First-principles data

When a Si vacancy near the interface of HfO2/SiO2 on Si0.75Ge0.25(001) strained to Si (1.7 Å into the Si0.75Ge0.25 from interface 1, the upper (001) face of Si0.75Ge0.25 against SiO2, at a site bonded to 1 Ge + 3 Si) is calculated with r2SCAN (remark: one site in one model; one charge is only metastable; a nearby site is lower; a lower state of another sort isn't counted; includes a wider rearrangement of the stack; the same calculation in HSE06 missed its lab check), the E(+1/0) − EV, with EV of Si₀.₇₅Ge₀.₂₅ is -0.50 eV.

We ran TASK on a Ge vacancy near the interface of pseudomorphic Si0.75Ge0.25 on Si(001) (7.6 Å into the Si0.75Ge0.25 from interface 1, at a site bonded to 2 Ge + 2 Si) (remark: one site in one model; one charge is only metastable; the same calculation in HSE06 missed its lab check) and found that its E(+2/+1) − EV, with EV of Si₀.₇₅Ge₀.₂₅ is -0.32 eV and its E(+1/0) − EV, with EV of Si₀.₇₅Ge₀.₂₅ is -0.21 eV.

We ran HSE06 on a Si vacancy near the SiO₂/Si₀.₇₅Ge₀.₂₅(110) interface (Si₀.₇₅Ge₀.₂₅ strained to Si) (4.5 angstroms inside the Si₀.₇₅Ge₀.₂₅ from interface 2, at a site with 1 Ge and 3 Si bonds) (remark: one site in one model; a broken-symmetry spin state; this method missed its lab check) and found that its E(0/-1) − EV, with EV of Si₀.₇₅Ge₀.₂₅ is 0.43 eV, its Ec − E(0/-1), Si₀.₇₅Ge₀.₂₅ is 0.47 eV, its 0/-1 CTL referenced to the VBM of amorphous SiO₂ is 4.29 eV and its (0/-1) charge transition level below the CBM of amorphous SiO₂ is 3.19 eV.